crystal; space group; case; method; volume [A^3/atom]
monoclinic ordered InP0.5As0.5; Cm; -1% uniaxial strain along [100]; GFN1-xTB (tight binding); 27.2